First-principles data

When the Si–O bond-breaking reaction with two HF in aqueous etching of SiO2, modeled by the Si(OH)F2-OSiH3 cluster (3 further explicit waters, etchant at 1 mol/L, its parts already together, associative path) is calculated with PBE0-D3(BJ)/SMD//B3LYP-D4 (remark: this method missed its lab check), the ΔG of the reactant complex vs. separated reactants (25 °C) is 22.6 kJ/mol.

We ran ωB97M-V/C-PCM//B3LYP-D4 on In-As bond breaking by HF(aq) in InAs modeled as an In(OH)2(H2O)-AsH2 cluster (1 further explicit water, etchant at 1 mol/L, a path on which the metal first binds the new group) (remark: this method missed its lab check; includes the metal's uptake of water; the metal may hold too few waters) and found that its ΔG of the reactant complex vs. separated reactants (25 °C) is -5.7 kJ/mol, its Gibbs free energy of the first transition state (In-F bond formation and H transfer) relative to the separated reactants at 25 °C is 9.3 kJ/mol, its ΔG for forming the first intermediate, with the bond unbroken and a new non-water ligand on the metal, from the separate reactants at 25 °C is -35.9 kJ/mol, its Gibbs free energy of TS2 (3 H transfers) relative to the separated reactants at 25 °C is 79.2 kJ/mol, its Gibbs energy of the 2nd intermediate with respect to the infinitely separated reactants at 25 °C (bond retained, new group other than water coordinated to the metal) is 31.6 kJ/mol and its Gibbs free energy of TS3 (In-As bond cleavage) relative to the separated reactants at 25 °C is 21.6 kJ/mol.

When the aqueous oxidation of the Ge-H bond of GeH2(GeH3)-H (a cluster model of germanium) by H2O2 with F⁻ (3 further explicit waters, etchant at 1 mol/L, its parts already together, one-step oxidation) is calculated with r²SCAN-D4/SMD//B3LYP-D4 (remark: this method missed its lab check), the ΔG of the reactant complex vs. separated reactants (25 °C) is 24.6 kJ/mol, the TS free energy vs. isolated reactants (Ge-O and H-O made, Ge-H and O-O broken, with H transfer) at 25 °C is 96.9 kJ/mol and the Gibbs free energy of the product complex relative to the separated reactants at 25 °C is -336.2 kJ/mol.

When Si-Ge bond breaking by OH⁻(aq) in SiGe modeled as a SiH2(GeH3)-GeH3 cluster (no further explicit waters, etchant at 1 mol/L, associative path) is calculated with ωB97M-V/SMD//B3LYP-D4 (remark: this method missed its lab check; with so few waters the separated reactants lie too high, so the etchant seems too reactive), the ΔG of the reactant complex vs. separated reactants (25 °C) is 15.6 kJ/mol, the ΔG_TS1 relative to the sum of the isolated reactants (Si–O bond making, T = 25 °C) is 27.4 kJ/mol, the ΔG(INT1, adduct) at 25 °C relative to separated reactants is -15.3 kJ/mol, the ΔG‡(TS2) with respect to the separated reactants for Si–Ge bond scission at 25 °C is -13.3 kJ/mol, the second-intermediate free energy referenced to the free reactants (bond broken, entering group bonded to the centre, 25 °C) is -49.8 kJ/mol and the Gibbs free energy of TS3 (H transfer) relative to the separated reactants at 25 °C is -24.3 kJ/mol.

We ran r²SCAN-D4/SMD//B3LYP-D4 on the reaction of Si(OSiH3)2(OH)–OSiH3 (model compound for SiO2) with H3PO4 and the H3O⁺ ion that cleaves the Si–O linkage in water (3 further explicit waters, etchant at 1 mol/L, its parts already together, associative path) (remark: this method missed its lab check) and found that its ΔG of the reactant complex vs. separated reactants (25 °C) is 30.8 kJ/mol, its ΔG_TS1 relative to the sum of the isolated reactants (Si–O bond making, T = 25 °C) is 63.5 kJ/mol, its ΔG(INT1, adduct) at 25 °C relative to separated reactants is 54.6 kJ/mol, its relative free energy of the second transition structure (H transfer) at 25 °C, with the sum of the isolated reactants set to zero is 73.8 kJ/mol, its Gibbs free energy of the second intermediate (adduct) relative to the separated reactants at 25 °C is 74.0 kJ/mol and its G(INT3, adduct) − G(separated reactants) at 25 °C is 73.5 kJ/mol.

We ran ωB97M-V/C-PCM//B3LYP-D4 on the aqueous cleavage of the Si-N bond of Si(OH)3-NHSiH3 (a cluster model of silicon nitride) by acid hydrolysis with H3O⁺ (4 further explicit waters, etchant at 1 mol/L, associative path) (remark: this method missed its lab check) and found that its ΔG of the reactant complex vs. separated reactants (25 °C) is 10.7 kJ/mol, its ΔG_TS1 relative to the sum of the isolated reactants (Si–O bond making, T = 25 °C) is 25.1 kJ/mol, its ΔG(INT1, adduct) at 25 °C relative to separated reactants is 5.1 kJ/mol, its Gibbs free energy of the second intermediate (adduct) relative to the separated reactants at 25 °C is 28.2 kJ/mol, its Gibbs free energy of TS3 (Si-N bond cleavage) relative to the separated reactants at 25 °C is 33.1 kJ/mol and its Gibbs free energy of the product complex relative to the separated reactants at 25 °C is -46.5 kJ/mol.

We ran ωB97M-V/SMD//B3LYP-D4 on the Ti-N bond cleavage of Ti(OH)3-NHTi(OH)3 by aqueous HO2⁻ with retention of its O-O bond, as a cluster model of the oxidised surface of a nitride of Ti (3 further explicit waters, etchant at 1 mol/L, a path on which the metal first binds the new group) (remark: this method missed its lab check; includes the metal's uptake of water; the metal may hold too few waters; forms with a further bridge, which can be much lower, were left out) and found that its ΔG of the reactant complex vs. separated reactants (25 °C) is -73.9 kJ/mol, its ΔG_TS1 relative to the sum of the isolated reactants (Ti–O bond making, T = 25 °C) is -59.9 kJ/mol, its ΔG for forming the first intermediate, with the bond unbroken and a new non-water ligand on the metal, from the separate reactants at 25 °C is -61.7 kJ/mol, its Gibbs energy of the 2nd intermediate with respect to the infinitely separated reactants at 25 °C (bond retained, new group other than water coordinated to the metal) is -87.0 kJ/mol, its Gibbs free energy of TS3 (H transfer) relative to the separated reactants at 25 °C is -85.8 kJ/mol and its G_rel of intermediate 3 (bond intact, new non-H2O ligand on metal, zero at separated reactants, 25 °C) is -107.9 kJ/mol.

We ran r²SCAN-D4/SMD//B3LYP-D4 on the aqueous cleavage of the Si-Si bond of Si(OH)3-Si(OH)3 (a cluster model of silicon) by OH⁻ (3 further explicit waters, etchant at 1 mol/L, associative path) (remark: this method missed its lab check) and found that its ΔG of the reactant complex vs. separated reactants (25 °C) is -27.4 kJ/mol, its ΔG_TS1 relative to the sum of the isolated reactants (Si–O bond making, T = 25 °C) is 8.9 kJ/mol, its ΔG(INT1, adduct) at 25 °C relative to separated reactants is -1.7 kJ/mol, its free energy of the Si–Si cleavage transition state TS2 at 25 °C relative to the reactants at infinite separation is 37.2 kJ/mol, its second-intermediate free energy referenced to the free reactants (bond broken, entering group bonded to the centre, 25 °C) is -3.8 kJ/mol and its Gibbs free energy of TS3 (2 H transfers) relative to the separated reactants at 25 °C is -10.7 kJ/mol.

When the OH⁻-induced splitting of the Si–N bond of the water-solvated silicon nitride cluster Si(OH)3-NHSiH3 (4 further explicit waters, etchant at 1 mol/L, associative path) is calculated with LC-ωPBE-D3(BJ)/SMD//B3LYP-D4 (remark: this method missed its lab check), the ΔG of the reactant complex vs. separated reactants (25 °C) is -16.5 kJ/mol, the Gibbs free energy of the first transition state (Si-O bond formation and H transfer) relative to the separated reactants at 25 °C is 45.0 kJ/mol, the ΔG(INT1, adduct) at 25 °C relative to separated reactants is 16.0 kJ/mol, the relative free energy of the second transition structure (H transfer) at 25 °C, with the sum of the isolated reactants set to zero is 45.0 kJ/mol, the Gibbs free energy of the second intermediate (adduct) relative to the separated reactants at 25 °C is 29.1 kJ/mol and the Gibbs free energy of the product complex relative to the separated reactants at 25 °C is -42.4 kJ/mol.

We ran r²SCAN-D4/SMD//B3LYP-D4 on Si-O bond breaking by HF2⁻(aq) in SiO2 modeled as a Si(OSiH3)(OH)2-OSiH3 cluster (2 further explicit waters, etchant at 1 mol/L, associative path) (remark: this method missed its lab check) and found that its ΔG of the reactant complex vs. separated reactants (25 °C) is 3.9 kJ/mol, its ΔG_TS1 relative to the sum of the isolated reactants (Si–F bond making, T = 25 °C) is 45.2 kJ/mol, its ΔG(INT1, adduct) at 25 °C relative to separated reactants is 28.4 kJ/mol, its Gibbs free energy of the second intermediate (adduct) relative to the separated reactants at 25 °C is 30.1 kJ/mol, its Gibbs free energy of TS3 (Si-O bond cleavage) relative to the separated reactants at 25 °C is 33.1 kJ/mol and its Gibbs free energy of the product complex relative to the separated reactants at 25 °C is 3.7 kJ/mol.

When Si–O bond cleavage in water of the SiON model cluster Si(NH2)3–OSiH3 by two equivalents of HF (3 further explicit waters, etchant at 1 mol/L, its parts already together, associative path) is calculated with PBE0-D3(BJ)/SMD//B3LYP-D4 (remark: this method missed its lab check), the ΔG of the reactant complex vs. separated reactants (25 °C) is -14.4 kJ/mol, the Gibbs free energy of the first transition state (Si-F bond formation and H transfer) relative to the separated reactants at 25 °C is 4.0 kJ/mol, the ΔG(INT1, adduct) at 25 °C relative to separated reactants is -50.4 kJ/mol, the relative free energy of the second transition structure (H transfer) at 25 °C, with the sum of the isolated reactants set to zero is -44.4 kJ/mol, the Gibbs free energy of the second intermediate (adduct) relative to the separated reactants at 25 °C is -68.5 kJ/mol and the TS3 free energy referenced to the free reactants (Si-F bond making, 25 °C) is -41.5 kJ/mol.

We ran ωB97M-V/C-PCM//B3LYP-D4 on the reaction of the SiGe oxide model cluster Si(OH)3-OGe(OH)3 with H3PO4 and H3O⁺ in water that breaks the Si–O bond (3 further explicit waters, etchant at 1 mol/L, its parts already together, associative path) (remark: this method missed its lab check) and found that its ΔG of the reactant complex vs. separated reactants (25 °C) is 39.9 kJ/mol, its ΔG(INT1, adduct) at 25 °C relative to separated reactants is 46.0 kJ/mol, its relative free energy of the second transition structure (H transfer) at 25 °C, with the sum of the isolated reactants set to zero is 70.4 kJ/mol, its Gibbs free energy of the second intermediate (adduct) relative to the separated reactants at 25 °C is 65.6 kJ/mol and its Gibbs free energy of the product complex relative to the separated reactants at 25 °C is 36.3 kJ/mol.

We ran r²SCAN-D4/SMD//B3LYP-D4 on the aqueous cleavage of the Si-C bond of Si(OH)F2-CH2SiH3 (a cluster model of SiC or SiCO) by water (helped by ethylenediamine) (3 further explicit waters, etchant at 1 mol/L, associative path) (remark: this method missed its lab check) and found that its ΔG of the reactant complex vs. separated reactants (25 °C) is -13.8 kJ/mol, its Gibbs free energy of the first transition state (Si-O bond formation and H transfer) relative to the separated reactants at 25 °C is 41.7 kJ/mol, its relative Gibbs energy of the intermediate adduct (25 °C, separated reactants taken as zero) is -17.3 kJ/mol, its G(TS2) − ΣG(isolated reactants) for Si–C breaking with 2 H transfers at 25 °C is 104.2 kJ/mol and its Gibbs free energy of the product complex relative to the separated reactants at 25 °C is -99.5 kJ/mol.